1. interstitial O near the interface of SiO2 on GaN(1-100), 0.7 Å into the amorphous SiO2 from interface 1, bonded to 2 Ga + 1 Si at charge +2, bonded to 1 Ga + 1 Si at charge -2: HSE06 hybrid DFT (remark: one site in one model; the defect moves or rebonds away from this site; this method missed its lab check) one third of the trace of the 14N hyperfine tensor A, atom with the most spin, charge state +2 29.1 MHz
2. Ga-site vacancy with H added, near the interface of Al₂O₃ on GaN(0001), 0.8 Å deep in GaN, interface 1, Ga-face (0001) GaN/Al₂O₃: HSE06 hybrid DFT (remark: one site in one model; this method missed its lab check) one third of the trace of the 14N hyperfine tensor A, atom with the most spin, charge state +2 30.0 MHz
3. interstitial O near the interface of Al2SiO5 on GaN(0001), 1.3 Å into the GaN from interface 2, the N face, (000-1), of GaN against Al2SiO5, bonded to 4 Ga at charge +2, bonded to 3 Ga at charge -2: HSE06 hybrid DFT (remark: one site in one model; this method missed its lab check) one third of the trace of the 14N hyperfine tensor A, atom with the most spin, charge state -1 24.9 MHz
4. N_O near the SiO₂/Si₃N₄ interface, distance to interface 2 = 0.3 Å, in a-SiO₂, Si coordination number 2: HSE06 hybrid DFT (remark: one site in one model; this method missed its lab check) one third of the trace of the 14N hyperfine tensor A, atom with the most spin, charge state 0 21.0 MHz
5. V_O + N near the interface of o-Hf₀.₅Zr₀.₅O₂(100) on amorphous Al₂O₃, 0.7 Å into the a-Al₂O₃ from interface 1: HSE06 hybrid DFT (remark: one site in one model; the passivant doesn't stay bonded at the defect; this method missed its lab check) one third of the trace of the 14N hyperfine tensor A, atom with the most spin, charge state +4 45.6 MHz
6. Al vacancy close to the SiO₂/Al₀.₂₅Ga₀.₇₅N interface for the two polar orientations of Al₀.₂₅Ga₀.₇₅N, depth 3.1 Å into Al₀.₂₅Ga₀.₇₅N from interface 1 (metal-face Al₀.₂₅Ga₀.₇₅N(0001)/SiO₂ interface), bonded to 4 N: HSE06 hybrid DFT (remark: one site in one model; this method missed its lab check) one third of the trace of the 14N hyperfine tensor A, atom with the most spin, charge state -2 37.4 MHz
7. oxygen-vacancy–nitrogen complex near the interface of Al₂O₃-capped Al₀.₂₅Ga₀.₇₅N(0001), a-Al₂O₃/Al₀.₂₅Ga₀.₇₅N(0001) Ga-face, interface 1, 0.8 Å into the a-Al₂O₃: HSE06 hybrid DFT (remark: one site in one model; this method missed its lab check) one third of the trace of the 14N hyperfine tensor A, atom with the most spin, charge state +2 28.8 MHz
8. V_O with added N near the a-La₂O₃/a-SiO₂ interface, 0.5 Å into the a-La₂O₃ from interface 1: HSE06 hybrid DFT (remark: one site in one model; this method missed its lab check) one third of the trace of the 14N hyperfine tensor A, atom with the most spin, charge state 0 20.9 MHz
9. N on O's site with added F near the interface of amorphous HfO2 on amorphous In2O3, 2.3 Å into the amorphous In2O3 from interface 1: HSE06 hybrid DFT (remark: one site in one model; its depth differs with its charge; this method missed its lab check) one third of the trace of the 14N hyperfine tensor A, atom with the most spin, charge state +5 135.7 MHz
10. N on O's site with added F near the interface of amorphous SiO₂ on amorphous InGaZnO₄ (model 2), 3.5 Å into the a-InGaZnO₄ from interface 1: HSE06 hybrid DFT (remark: one site in one model; this method missed its lab check) one third of the trace of the 14N hyperfine tensor A, atom with the most spin, charge state +5 116.0 MHz
11. N on O's site near the interface of amorphous HfO2 on amorphous InGaZn4O7, 2.9 Å into the amorphous InGaZn4O7 from interface 2, at a site bonded to 1 Ga + 3 Zn: HSE06 hybrid DFT (remark: one site in one model; its depth differs with its charge; this method missed its lab check) one third of the trace of the 14N hyperfine tensor A, atom with the most spin, charge state +2 33.7 MHz